Calculated properties

Compound, Case, Theory, Remark, Result
amorphous Ga-Zn oxide (Ga:Zn = 5:1), "Ga atom (bonded to 6 O; to 5 O without the defect; 2.31 Å from the defect) at interstitial H (charge +1; as a hydroxyl; nearest metals Ga at 2.3 Å, Zn at 2.3 Å, Ga at 2.6 Å, Ga at 2.7 Å and Ga at 2.8 Å)", LAK on r2SCAN geometries, such values missed their lab check; a learned potential made the glass; includes a lasting rearrangement of the glass, ⁷¹Ga quadrupole coupling C_Q (eQV_zz/h) 17.0 MHz
amorphous In-Ga oxide (In:Ga = 1:5), "Ga atom (bonded to 5 O; 3.43 Å from the defect) at an O vacancy holding one H (charge +1; as H on metal; the missing O was bonded to 3 Ga; nearest metals Ga at 1.7 Å, Ga at 2.1 Å, Ga at 2.2 Å, Ga at 3.4 Å and Ga at 3.6 Å)", DFT (r2SCAN), "such values missed their lab check; a learned potential made the glass; the structure isn't a minimum in HSE06; the sign means little, as η is near 1", ⁷¹Ga quadrupole coupling C_Q (eQV_zz/h) -18.4 MHz; asymmetry parameter η of the electric field gradient tensor 0.91
amorphous indium gallium oxide with an atomic In:Ga ratio of 1:2, "Ga atom (bonded to 5 O; 3.83 Å from the defect) at interstitial H (charge +1; as a hydroxyl; nearest metals Ga at 2.5 Å, In at 2.6 Å, Ga at 2.7 Å, Ga at 2.8 Å and In at 3.2 Å)", LAK on r2SCAN geometries, such values missed their lab check; a learned potential made the glass, ⁷¹Ga quadrupole coupling C_Q (eQV_zz/h) -12.9 MHz
amorphous gallium zinc oxide with an atomic Ga:Zn ratio of 2:1, "Ga atom (bonded to 4 O and 1 H; to 4 O without the defect; 1.75 Å from the defect) at an O vacancy holding one H (charge -1; as H on metal; the missing O was bonded to 2 Ga and 2 Zn; nearest metals Ga at 1.8 Å, Zn at 2.1 Å, Zn at 2.1 Å, Ga at 2.4 Å and Ga at 3.3 Å)", DFT (r2SCAN), such values missed their lab check; a learned potential made the glass; metals trap two of the electrons; includes a lasting rearrangement of the glass, ⁷¹Ga quadrupole coupling C_Q (eQV_zz/h) 6.6 MHz; asymmetry parameter η of the electric field gradient tensor 0.77
amorphous In-Ga-Zn oxide (In:Ga:Zn = 1:4:1), "Ga atom (bonded to 4 O; 3.76 Å from the defect) at an O vacancy holding one H (charge -1; as H on metal; the missing O was bonded to 3 Ga; nearest metals Ga at 1.5 Å, Ga at 2.1 Å, Ga at 2.4 Å, Ga at 3.7 Å and Ga at 3.8 Å)", LAK on r2SCAN geometries, "such values missed their lab check; a learned potential made the glass; metals trap two of the electrons, and in HSE06 such forms are almost never as stable as charge +1", ⁷¹Ga quadrupole coupling C_Q (eQV_zz/h) -19.4 MHz
amorphous Ga2O3, "Ga atom (bonded to 4 O at 1.83 to 1.90 Å), defect-free, quenched sample 8", r2SCAN with semicore states, such values missed their lab check; a learned potential made the glass, ⁷¹Ga quadrupole coupling C_Q (eQV_zz/h) 13.5 MHz